Computed values

At the r2SCAN meta-GGA level, tetragonal ErScZr₂Ru₄ (space group P4/mmm) shows a shear modulus of 78 GPa and a tensile modulus of 202 GPa.

At the r2SCANh level, trigonal CsLu₄Ga₃Hf₂O₁₅ (space group P3) shows a theoretical bandgap energy of 4.70 eV.

At the r2SCAN meta-GGA level, cubic FeNiAs₆ (space group Pn3̄) shows a shear modulus of 90 GPa and a tensile modulus of 216 GPa.

At the HSE06 hybrid DFT level, orthorhombic CaRh₂O₄ (space group Pnma) shows a phonon thermal conductivity in the direction of highest conductivity at 300 K from HSE06 Boltzmann transport calculations of 40.26 W/mK.

According to r2SCAN meta-GGA, TiCr2SiB4 (space group Pmmm) has a magnetic moment per atom of 0.00 μB/atom.

At the r2SCAN+rVV10 level, BiSnSe3 (space group P21/m) shows a D_calc of 6.55 g/cm3, a signed distance to the hull of all other phases (positive above) of 68 meV atom⁻¹, a cohesive energy of 3.20 eV per atom and a DOS at EF of 0.32 per eV per atom.

At the a learned potential, on a structure that the potential relaxed and DFT didn't level, orthorhombic Sc₂Ti₂N₃ (space group Cmmm) shows a V_MLIP (MLIP-relaxed geometry, not DFT-relaxed) of 11.79 Å³/atom, a MLIP formation energy (MLIP-relaxed structure, no DFT relaxation) of -1.739 eV per atom and a MLP-predicted formation energy with respect to competing phases for a structure relaxed by the MLP only, without DFT of 47 meV atom⁻¹.

According to Boltzmann equation in PET-MAD, on a structure that the potential relaxed and DFT didn't, rhombohedral YNb₃O₆ (space group R32) (temperature: 300) has an average lattice thermal conductivity at 300 K from the Boltzmann transport equation with a machine-learned potential of 28.52 W/mK, a κL along the highest-κL direction (BTE, MLIP, 300 K) of 33.58 W/mK, a lattice thermal conductivity along the least conductive direction at 300 K (BTE, machine-learned potential) of 18.40 W/mK, a ratio of largest to smallest principal lattice thermal conductivity at 300 K from the phonon Boltzmann equation with a machine-learnt potential of 1.82, an average isotopically pure lattice thermal conductivity at 300 K (BTE, machine-learning potential) of 28.55 W/mK and an average phonon broadening relative to mode frequency at 300 K from the BTE with a machine-learning force field of 0.45 %.

At the r2SCAN meta-GGA level, cubic Ca₃InN (space group Pm3̄m) shows a lowest principal value of ρe-ph at 300 K from the r2SCAN functional of 28.03 μΩ cm, a resistivity anisotropy ρ_max/ρ_min (r2SCAN) of 1.00, a phonon-limited resistivity at 77 K from the Ziman formula (r2SCAN) of 5.08 μΩ cm, a temperature coefficient of resistivity (TCR) due to electron-phonon scattering at 300 K, calculated with r2SCAN of 0.359 % per K, a r2SCAN Drude scattering time τ at 300 K of 12.1 fs and a r2SCAN plasma frequency of 3.80 eV.

At the the bands' velocities (r2SCAN, with PBEsol's spin-orbit correction) level, hexagonal Hf₂B₂N (space group P6₃/mmc) (spin-orbit: if heavy) shows a Drude plasma energy at the r2SCAN level, with any correction for the spin-orbit interaction of 4.91 eV.

When ZnO (wurtzite, P63mc) is measured, the electron mass is 0.24 m_e. At the HSE06 with spin-orbit coupling where it matters, over all directions level, zinc blende ZnO shows an electron effective mass m* of 0.25 m0.

According to r2SCANh, trigonal Cd₂SnGe₂Te₃Se₂ (space group P3m1) has a theoretical Eg (direct) of 1.38 eV and a D_calc of 5.84 g/cm3.

At the HSE06+D3 level, monoclinic LiGe₂Br₅ (space group C2/m) (window: 150 450) shows a position of the strongest Raman peak between 150 and 450 cm⁻¹ (HSE06) of 157 1/cm, a Raman scattering efficiency of the strongest peak in the 150–450 cm⁻¹ range (HSE06) of 6862.7 10⁻⁹ per cm and steradian, a HSE06 Raman efficiency summed over all non-longitudinal modes between 150 and 450 cm⁻¹ of 7420.1 10⁻⁹ per cm and steradian, an area of the dominant Raman band in the 150–450 cm⁻¹ window normalised to the whole-spectrum area, from the HSE06 hybrid functional of 55 % and a maximum phonon frequency ω_max at Γ (HSE06, no NAC) of 271 1/cm.

According to r2SCAN with independent particles and HSE06's gap, at long wavelengths, tetragonal In₅Ta₅O₄(CN₂)F₂₀ (space group P4/nmm) (gap: HSE06, wavelength: 589, thickness: 500) has an independent-particle refractive index in the long-wavelength limit of 1.71 and a static birefringence Δn (IPA) of 0.301.

According to r2SCAN meta-GGA, orthorhombic Rh₂PdSi(001) surface (space group Pnma) has a work function φ of 4.23 eV.

At the r2SCAN+rVV10, from the optical spectrum level, tetragonal Tm₃S₄ (space group I4/mmm) shows a free-carrier plasma frequency ωp of 3.97 eV.